Co₆TaTi₅ (No. 65)
functional: PET-OMat-S (machine-learned potential)
remark: without LO-TO splitting
highest phonon wavenumber at q = 0 (without LO–TO splitting): 304 cm⁻¹

C₄H₈N₁₀S₈ (No. 2)
functional: r2SCAN+D4
remark: without LO-TO splitting
highest phonon wavenumber at q = 0 (without LO–TO splitting): 3380 cm⁻¹

CuInPd₄ (No. 65)
functional: PET-OMat-S (machine-learned potential)
E_form: -0.31 eV/atom

NbSe₅Ta (No. 6)
functional: LAK
density of states within about 0.2 eV of the Fermi energy: 0.581 states/eV per atom

Mo₂ReS₃Se₃ (No. 156)
functional: DFT (LDA)
density of states within about 0.2 eV of the Fermi energy: 0.451 states/eV per atom

Co₃Fe₂Ge (No. 164)
functional: DFT-PBEsol
magnetic moment: 1.64 Bohr magnetons per atom

Au7Co (Fm-3m)
functional: hybrid DFT (HSE06)
remark: not the ground state; without LO-TO splitting
highest phonon wavenumber at q = 0 (without LO–TO splitting): 155 cm⁻¹

Zn3STe2 (P3m1)
functional: DFT-PBEsol
mean atomic volume: 25.0 Å3/atom

FeMn₂O₆Ti (No. 146)
functional: DFT-PBEsol
mean atomic volume: 9.9 Å3/atom

BBrClI (No. 11)
functional: r2SCAN+D3(BJ)
E_form: -0.75 eV/atom

C₆H₄Br₂O₂Se (No. 7)
functional: MS-B86bl
remark: doubtful
conduction-band effective mass: 1.18 m0

HfV2WO10 (P4), at 10 GPa
functional: DFT (r2SCAN)
calculated direct gap E_g,dir: 1.361 eV